wurtzite ZnO(10-10), initially bare, with O replaced by 2 F at 6.0 per nm², recoil ejection of ZnF from the surface, outward-normal kick to the whole ZnF group incl. shared ligands, 1 Zn-O, 2 Zn-F and 1 F-Zn bonds to the surface, Zn 0.75 Å below the highest atom, 1.34 nm² cell, 0 K, one trajectory, 12.09 eV recoil, departing fragment = kicked atoms plus ligands that stayed on them, minus any that broke away
functional: r2SCAN molecular dynamics
remark: may be off, as the trajectory didn't conserve energy well
μ of the departing fragment within its integration spheres at 95.9 fs: 0.00 μ_B
μ of the departing fragment within its integration spheres at 121.77 fs: 0.00 μ_B
μ of the departing fragment within its integration spheres at 156.18 fs: 0.00 μ_B

hydroxylated monoclinic HfO2(001), with 7.6 bridging OH per nm², then modified (OH replaced by Br: 3.8 per nm²), recoil ejection of HfBr from the surface, kick along the outward normal to the group HfBr as a whole with ligands that it shared with its neighbours, which has 5 Hf-O and 1 Br-Hf bonds to the surface and whose Hf lies 2.60 Å below the highest atom, 1.06 nm² cell at 0 K, one trajectory after a recoil of 11.91 eV, the departing fragment being the kicked atoms with any ligands that hung on them, less any that have broken away
functional: r2SCAN molecular dynamics
remark: may be off, as the trajectory didn't conserve energy well
μ of the departing fragment within its integration spheres at 253.3 fs: 0.00 μ_B
μ of the departing fragment within its integration spheres at 313.3 fs: 0.00 μ_B
μ of the departing fragment within its integration spheres at 368.52 fs: 0.00 μ_B
μ of the departing fragment within its integration spheres at 424.74 fs: 0.00 μ_B
μ of the departing fragment within its integration spheres at 499.67 fs: 0.00 μ_B
μ of the departing fragment within its integration spheres at 595.02 fs: 0.00 μ_B